Crystal	Symmetry	System	Theory	Remark	Result
chalcopyrite CdSiAs₂	I4̄2d, No. 122	As on the Cd site	HSE06	further charges may be stable	(+1/0) donor level above the valence band 0.90 eV; (+1/0) donor level below the conduction band 0.53 eV; (0/−1) acceptor level above the valence band 1.18 eV; (0/−1) acceptor level below the conduction band 0.25 eV
AgAuAl2O4	P-6m2	-	r2SCAN + spin-orbit coupling	The undoped crystal's own electrons and holes change the coefficient by 10 μV/K or more up to 10¹⁸ per cm³ at 600 K and up to 10¹⁹ at 900 K, and the second set's often at heavier doping and lower temperature too. Those values hang on the gap, and on giving electrons and holes the same relaxation time. r2SCAN usually makes a gap too narrow. HSE06 gives these bands a gap of 1.36 eV	intrinsic Seebeck coefficient along the a axis at 300 K 700 μV/K; intrinsic Seebeck coefficient along the c axis at 300 K -1126 μV/K
GaGeS	R3̄m, No. 166	-	HSE06 + spin-orbit coupling	-	relaxation-time-normalized electrical conductivity of the undoped crystal at 300 K 3.5e-06 ×10¹⁸ per Ω m s
MgAuZnGa	R3m	197Au Mössbauer spectrum	r2SCAN	-	QS(Au) 2.13 mm/s; main component Vzz of the EFG tensor at Au 20.1 ×10²¹ V/m²; EFG asymmetry parameter η at the Au site 0.00
Tl₂PbPuSe₄	P2/m, No. 10	-	r2SCAN+rVV10	-	formation enthalpy with spin-orbit coupling -0.897 eV/atom; DOS at the Fermi level (SOC included) 0.16 per eV per atom
Ca₂LaNbO₆	R3, No. 146	Ti at the Nb position	r2SCAN with HSE06 band edges	-	(0/−1) acceptor level above the valence band 1.32 eV; (0/−1) acceptor level below the conduction band 4.01 eV
Sr2IrAl3	P63/mmc	193Ir Mössbauer spectrum	r2SCAN	-	QS(Ir) -1.99 mm/s; main component Vzz of the EFG tensor at Ir -12.9 ×10²¹ V/m²; EFG asymmetry parameter η at the Ir site 0.00
Zn4P6N12S	I-43m	Mn on Zn's site, in equilibrium with the phases into which the crystal would decompose	r2SCAN with HSE06 band edges	-	formation energy at the VBM for charge state +2 -1.22 eV; formation energy at the VBM for charge state +1 -0.94 eV; formation energy at the VBM for charge state 0 0.01 eV
Ca₃CoIrO₆	C2/c, No. 15	-	r2SCAN+U	-	unsigned quadrupole coupling constant (QCC) of Ir 577 MHz; highest pure quadrupole resonance frequency of iridium 309 MHz
Sc₂RuPt	P4/mmm, No. 123	-	r2SCAN	-	main component Vzz of the EFG tensor at Pt -21.8 ×10²¹ V/m²; EFG asymmetry parameter η at the Pt site 0.00
RhAuAl₂	P4/mmm, No. 123	-	r2SCAN	-	main component Vzz of the EFG tensor at Au 2.97 ×10²¹ V/m²; EFG asymmetry parameter η at the Au site 0.00; unsigned quadrupole coupling constant (QCC) of Au 39.2 MHz; highest pure quadrupole resonance frequency of gold 19.6 MHz
CeAuI₅	C2/c, No. 15	-	r2SCAN+rVV10	-	main component Vzz of the EFG tensor at Au 29.9 ×10²¹ V/m²; EFG asymmetry parameter η at the Au site 0.44; unsigned quadrupole coupling constant (QCC) of Au 396 MHz; highest pure quadrupole resonance frequency of gold 204 MHz